Calculated properties

| formula | case | functional | remark | result |
|---|---|---|---|---|
| amorphous indium-gallium oxide (1:2 In:Ga) | O atom (neighbours Ga at 1.88 Å (which has 5 O), In at 2.06 Å (6 O), In at 2.17 Å (6 O); 3.12 Å from the defect) at an O vacancy (charge 0; the missing O was bonded to 3 Ga; nearest metals Ga at 1.5 Å, Ga at 1.5 Å, Ga at 2.4 Å, Ga at 3.0 Å and Ga at 3.0 Å) | r2SCAN meta-GGA | such values missed their lab check; a learned potential made the glass | quadrupole coupling C_Q of ¹⁷O 3.41 MHz; field-gradient asymmetry η 0.40 |
| amorphous In-Ga-Zn-O (In:Ga:Zn = 1:2:1) | O atom (bonded to 3 In at 2.04 to 2.07 Å), melt-quench model no. 8, without defects | LAK on r2SCAN geometries | such values missed their lab check; a learned potential made the glass | quadrupole coupling C_Q of ¹⁷O 3.45 MHz |
| amorphous In-Ga-Zn-O (In:Ga:Zn = 3:2:1) | O atom (bonded to 2 Ga and 1 Zn; 3.46 Å from the defect) at an O vacancy holding one H (charge +1; as H on metal; the missing O was bonded to 1 In, 2 Ga and 1 Zn; nearest metals Ga at 1.9 Å, In at 2.4 Å, Zn at 2.5 Å, Ga at 2.6 Å and Ga at 3.5 Å) | HSE06 on r2SCAN geometries | such values missed their lab check; a learned potential made the glass | quadrupole coupling C_Q of ¹⁷O 4.47 MHz |
| amorphous indium-zinc oxide (1:5 In:Zn) | O atom (bonded to 3 Zn; to 1 In and 3 Zn without the defect; 1.69 Å from the defect) at interstitial H (charge -1; as a hydroxyl; nearest metals Zn at 2.5 Å, Zn at 2.6 Å, Zn at 2.6 Å, Zn at 2.7 Å and In at 2.7 Å) | LAK on r2SCAN geometries | such values missed their lab check; a learned potential made the glass; it may ionize in a larger cell; metals trap two of the electrons, and in HSE06 such forms are almost never as stable as charge +1; includes a lasting rearrangement of the glass | quadrupole coupling C_Q of ¹⁷O 2.34 MHz |
| amorphous indium-gallium oxide (1:5 In:Ga) | O atom (bonded to 3 Ga; 3.22 Å from the defect) at an O vacancy holding two H (charge 0; as two H on metals; the missing O was bonded to 3 Ga; nearest metals Ga at 1.9 Å, Ga at 2.0 Å, Ga at 2.1 Å, Ga at 3.7 Å and Ga at 3.9 Å) | HSE06 on r2SCAN geometries | such values missed their lab check; a learned potential made the glass | quadrupole coupling C_Q of ¹⁷O 6.99 MHz |
| amorphous gallium-zinc oxide (1:1 Ga:Zn) | O atom (bonded to 2 Ga and 1 Zn; to 2 Ga and 2 Zn without the defect; 4.00 Å from the defect) at interstitial H (charge -1; as H on metal; nearest metals Zn at 1.6 Å, Zn at 1.7 Å, Ga at 2.8 Å, Ga at 3.3 Å and Zn at 3.4 Å) | HSE06 on r2SCAN geometries | such values missed their lab check; a learned potential made the glass; usually not the lowest form at this charge; includes a lasting rearrangement of the glass | quadrupole coupling C_Q of ¹⁷O 5.82 MHz |
| amorphous In-Ga-Zn-O (In:Ga:Zn = 2:1:3) | O atom (bonded to 2 In and 2 Zn; 3.86 Å from the defect) at interstitial H (charge -1; as a hydroxyl; nearest metals Zn at 2.4 Å, Ga at 2.4 Å, Zn at 2.4 Å, Zn at 2.7 Å and Ga at 3.1 Å) | HSE06 on r2SCAN geometries | such values missed their lab check; a learned potential made the glass; it may ionize in a larger cell; metals trap two of the electrons, and in HSE06 such forms are almost never as stable as charge +1 | quadrupole coupling C_Q of ¹⁷O 2.78 MHz |
| amorphous Ga-Zn oxide (Ga:Zn = 1:5) | O atom (bonded to 1 Ga and 2 Zn; 3.43 Å from the defect) at interstitial H (charge +1; as a hydroxyl; nearest metals Zn at 2.5 Å, Zn at 2.6 Å, Zn at 2.6 Å, Zn at 2.7 Å and Zn at 2.7 Å) | HSE06 on r2SCAN geometries | such values missed their lab check; a learned potential made the glass; includes a lasting rearrangement of the glass | quadrupole coupling C_Q of ¹⁷O 2.60 MHz |
| amorphous In-Ga-Zn oxide (In:Ga:Zn = 1:3:6) | O atom (bonded to 1 In, 1 Ga and 1 Zn; 3.33 Å from the defect) at an O vacancy holding two H (charge +2; as one H on metal and a hydroxyl; the missing O was bonded to 3 In and 1 Zn; nearest metals In at 2.2 Å, In at 2.4 Å, Zn at 2.5 Å, In at 3.1 Å and In at 3.2 Å) | LAK on r2SCAN geometries | such values missed their lab check; a learned potential made the glass | quadrupole coupling C_Q of ¹⁷O 4.71 MHz |
| amorphous gallium-zinc oxide (1:2 Ga:Zn) | O atom (neighbours Zn at 1.82 Å (which has 3 O), Zn at 1.93 Å (4 O), Zn at 1.95 Å (5 O); 3.61 Å from the defect) at an O vacancy (charge +2; the missing O was bonded to 2 Ga and 2 Zn; nearest metals Zn at 2.1 Å, Ga at 2.5 Å, Ga at 2.6 Å, Ga at 2.6 Å and Zn at 2.7 Å) | LAK on r2SCAN geometries | such values missed their lab check; a learned potential made the glass; the sign means little, as η is near 1 | quadrupole coupling C_Q of ¹⁷O -3.82 MHz; field-gradient asymmetry η 0.95 |
| amorphous In-Ga oxide (In:Ga = 2:1) | O atom (of a hydroxyl; neighbours In at 2.19 Å (which has 6 O), In at 2.34 Å (6 O), In at 2.49 Å (6 O); H at 0.979 Å; 0.98 Å from the defect) at interstitial H (charge +1; as a hydroxyl; nearest metals In at 2.5 Å, In at 2.7 Å, In at 2.7 Å, In at 2.8 Å and In at 2.9 Å) | HSE06 on r2SCAN geometries | such values missed their lab check; a learned potential made the glass | quadrupole coupling C_Q of ¹⁷O -4.56 MHz; field-gradient asymmetry η 0.66 |
| amorphous In-Ga-Zn-O (In:Ga:Zn = 3:1:1) | O atom (bonded to 2 In and 2 Ga; to 2 In and 1 Ga without the defect; 2.86 Å from the defect) at interstitial H (charge -1; as H on metal; nearest metals Zn at 1.6 Å, In at 1.9 Å, In at 3.0 Å, In at 3.4 Å and In at 3.5 Å) | LAK on r2SCAN geometries | such values missed their lab check; a learned potential made the glass; usually not the lowest form at this charge | quadrupole coupling C_Q of ¹⁷O 3.01 MHz |
| amorphous indium-zinc oxide (2:1 In:Zn) | O atom (bonded to 3 In and 1 Zn; to 2 In and 1 Zn without the defect; 3.32 Å from the defect) at interstitial H (charge -1; as H on metal; nearest metals In at 1.8 Å, In at 1.9 Å, Zn at 2.6 Å, In at 3.2 Å and Zn at 3.5 Å) | HSE06 on r2SCAN geometries | such values missed their lab check; a learned potential made the glass; usually not the lowest form at this charge | quadrupole coupling C_Q of ¹⁷O 6.79 MHz |
| amorphous gallium-zinc oxide (5:1 Ga:Zn) | O atom (bonded to 2 Ga and 1 Zn at 1.85 to 1.99 Å), melt-quench model no. 3, without defects | LAK on r2SCAN geometries | such values missed their lab check; a learned potential made the glass | quadrupole coupling C_Q of ¹⁷O 4.78 MHz |
| amorphous In-Ga-Zn oxide (In:Ga:Zn = 10:1:1) | O atom (bonded to 3 In and 1 Zn; 3.10 Å from the defect) at an O vacancy (charge +2; the missing O was bonded to 2 In and 1 Ga; nearest metals Ga at 1.3 Å, In at 2.4 Å, In at 2.5 Å, Zn at 2.9 Å and In at 3.3 Å) | r2SCAN meta-GGA | such values missed their lab check; a learned potential made the glass; includes a lasting rearrangement of the glass | quadrupole coupling C_Q of ¹⁷O -2.37 MHz; field-gradient asymmetry η 0.67 |
| amorphous indium-gallium oxide (3:1 In:Ga) | O atom (bonded to 3 In and 1 Ga; 2.62 Å from the defect) at an O vacancy holding two H (charge +2; as one H on metal and a hydroxyl; the missing O was bonded to 3 In and 1 Ga; nearest metals In at 2.1 Å, Ga at 2.2 Å, In at 2.2 Å, In at 2.5 Å and In at 3.4 Å) | LAK on r2SCAN geometries | such values missed their lab check; a learned potential made the glass | quadrupole coupling C_Q of ¹⁷O -2.28 MHz |
| amorphous Ga-Zn oxide (Ga:Zn = 2:1) | O atom (of a hydroxyl; neighbours Ga at 1.92 Å (which has 4 O), Zn at 2.04 Å (4 O), Zn at 2.43 Å (5 O); H at 0.992 Å; 0.99 Å from the defect) at interstitial H (charge -1; as a hydroxyl; nearest metals Zn at 2.3 Å, Ga at 2.4 Å, Ga at 2.5 Å, Ga at 2.7 Å and Ga at 2.8 Å) | r2SCAN meta-GGA | such values missed their lab check; a learned potential made the glass; metals trap two of the electrons; includes a lasting rearrangement of the glass | quadrupole coupling C_Q of ¹⁷O 5.90 MHz; field-gradient asymmetry η 0.42 |
| amorphous In-Ga-Zn-O (In:Ga:Zn = 1:1:2) | O atom (bonded to 1 Ga and 2 Zn; to 1 Ga and 3 Zn without the defect; 1.80 Å from the defect) at an O vacancy holding two H (charge +2; as one H on metal and a hydroxyl; the missing O was bonded to 2 In and 2 Zn; nearest metals Zn at 1.9 Å, In at 2.2 Å, In at 2.5 Å, Zn at 2.6 Å and Ga at 3.3 Å) | r2SCAN meta-GGA | such values missed their lab check; a learned potential made the glass | quadrupole coupling C_Q of ¹⁷O 4.34 MHz; field-gradient asymmetry η 0.34 |
| amorphous In-Ga-Zn-O (In:Ga:Zn = 1:4:1) | O atom (bonded to 1 In, 2 Ga and 1 Zn; 3.21 Å from the defect) at interstitial H (charge -1; as a hydroxyl; nearest metals Zn at 2.4 Å, Ga at 2.5 Å, In at 2.6 Å, Zn at 2.7 Å and Zn at 2.7 Å) | HSE06 on r2SCAN geometries | such values missed their lab check; a learned potential made the glass; it may ionize in a larger cell; metals trap two of the electrons, and in HSE06 such forms are almost never as stable as charge +1 | quadrupole coupling C_Q of ¹⁷O 4.10 MHz |
| amorphous In-Ga-Zn-O (In:Ga:Zn = 1:1:4) | O atom (bonded to 1 In and 3 Zn; 3.58 Å from the defect) at interstitial H (charge -1; as H on metal; nearest metals Zn at 1.9 Å, In at 1.9 Å, Zn at 2.2 Å, Zn at 2.5 Å and Zn at 3.2 Å) | LAK on r2SCAN geometries | such values missed their lab check; a learned potential made the glass; usually not the lowest form at this charge; includes a lasting rearrangement of the glass; the sign means little, as η is near 1 | quadrupole coupling C_Q of ¹⁷O -2.36 MHz |
| amorphous In-Ga-Zn-O (In:Ga:Zn = 4:1:1) | O atom (bonded to 3 In; 3.78 Å from the defect) at an O vacancy holding two H (charge +2; as one H on metal and a hydroxyl; the missing O was bonded to 3 In and 1 Zn; nearest metals In at 2.1 Å, In at 2.3 Å, Zn at 2.3 Å, In at 2.6 Å and Ga at 3.3 Å) | LAK on r2SCAN geometries | such values missed their lab check; a learned potential made the glass | quadrupole coupling C_Q of ¹⁷O 5.33 MHz |
| amorphous In-Ga-Zn-O (In:Ga:Zn = 2:1:1) | O atom (bonded to 1 In, 2 Ga and 1 Zn; 3.13 Å from the defect) at interstitial H (charge -1; as H on metal; nearest metals In at 1.8 Å, Ga at 1.9 Å, Ga at 2.7 Å, Ga at 3.2 Å and In at 3.2 Å) | HSE06 on r2SCAN geometries | such values missed their lab check; a learned potential made the glass; the structure isn't a minimum in HSE06; usually not the lowest form at this charge; includes a lasting rearrangement of the glass | quadrupole coupling C_Q of ¹⁷O -2.35 MHz |
| a-Ga₂O₃ | O atom (bonded to 3 Ga at 1.83 to 1.93 Å), melt-quench model no. 7, without defects | r2SCAN with semicore states | such values missed their lab check; a learned potential made the glass | quadrupole coupling C_Q of ¹⁷O 5.55 MHz |
| amorphous InGaZnO4 | O atom (bonded to 1 Ga and 2 Zn; to 1 In, 1 Ga and 2 Zn without the defect; 3.21 Å from the defect) at an O vacancy with one H 3.5 Å away (charge -1; as H on metal; the missing O was bonded to 3 In and 1 Zn; the metals nearest to the vacant site are Zn at 1.5 Å, Zn at 1.7 Å, Zn at 1.8 Å, Zn at 2.4 Å and Zn at 3.2 Å) | LAK on r2SCAN geometries | such values missed their lab check; a learned potential made the glass; metals trap two of the electrons, and in HSE06 such forms are almost never as stable as charge +1; includes a lasting rearrangement of the glass | quadrupole coupling C_Q of ¹⁷O -3.83 MHz |